Relaxed structures from a DFT study of the gas-phase reaction Mo(cyclo[CH2CHCHCHCHCHCH])(CO)2 + Si(NH2)(OSiH3)3 → MoH(NHSi(OSiH3)3)(cyclo[CH2CHCHCHCHCHCH])(CO)2; second reactant: a molecular model of an amino group on oxide, surface modeled: silicon oxynitride

They can include metastable forms and fragments. Learned potentials proposed many of the starting structures.

A free molecule (9 C, 19 H, 1 Mo, 1 N, 5 O and 4 Si atoms, singlet), relaxed in ωB97X-D3(BJ):
39
pbc="F F F"
Mo 0.392 -0.049 -1.499
C -0.784 1.222 -2.971
H -0.393 2.081 -3.519
C -0.562 -0.042 -3.585
H -0.011 -0.005 -4.527
C -0.788 -1.345 -3.059
H -0.298 -2.154 -3.609
C -1.315 -1.629 -1.807
H -1.201 -2.659 -1.459
C -2.365 -0.792 -1.105
H -2.606 -1.275 -0.151
H -3.297 -0.751 -1.698
C -1.876 0.608 -0.801
H -2.059 0.983 0.207
C -1.406 1.519 -1.71
H -1.276 2.55 -1.367
C 1.981 -1.257 -1.67
O 2.9 -1.928 -1.768
C 1.5 1.442 -0.695
O 2.149 2.303 -0.321
H 1.572 0.518 -2.57
N 0.297 -0.877 0.476
H 0.407 -1.879 0.536
Si 0.466 -0.071 1.932
O -0.327 -0.862 3.135
Si -1.757 -1.651 3.035
H -2.79 -0.805 2.374
H -1.623 -2.91 2.252
H -2.21 -1.983 4.408
O 2.008 0.123 2.458
Si 3.386 -0.602 1.948
H 4.448 -0.335 2.948
H 3.814 -0.066 0.631
H 3.193 -2.072 1.817
O -0.158 1.436 1.8
Si 0.103 2.949 2.365
H 1.537 3.187 2.653
H -0.695 3.175 3.598
H -0.356 3.901 1.318

The reactants' complex (9 C, 19 H, 1 Mo, 1 N, 5 O and 4 Si atoms, singlet), relaxed in ωB97X-D3(BJ):
39
pbc="F F F"
Mo 1.257 -0.135 0.633
C 0.761 0.251 2.827
H -0.116 -0.116 3.367
C 0.569 1.482 2.143
H -0.415 1.943 2.247
C 1.502 2.153 1.28
H 1.055 2.972 0.703
C 2.791 1.798 0.933
H 3.259 2.383 0.135
C 3.682 0.892 1.756
H 4.622 0.736 1.208
H 3.945 1.366 2.72
C 3.013 -0.458 1.964
H 3.67 -1.331 1.902
C 1.861 -0.643 2.761
H 1.686 -1.631 3.196
C 2.4 -1.237 -0.56
O 3.105 -1.914 -1.173
C 0.119 -1.684 0.614
O -0.587 -2.614 0.614
N 0.289 0.884 -1.187
H 0.871 0.646 -1.984
H 0.342 1.892 -1.08
Si -1.356 0.343 -1.452
O -2.02 1.387 -2.511
Si -3.497 1.467 -3.233
H -4.476 0.652 -2.466
H -3.934 2.884 -3.258
H -3.405 0.949 -4.62
O -1.338 -1.12 -2.098
Si -1.112 -2.709 -2.451
H -2.093 -3.534 -1.714
H -1.346 -2.857 -3.911
H 0.279 -3.104 -2.139
O -2.184 0.437 -0.074
Si -3.089 -0.431 0.99
H -3.483 -1.726 0.389
H -4.302 0.37 1.291
H -2.325 -0.641 2.241
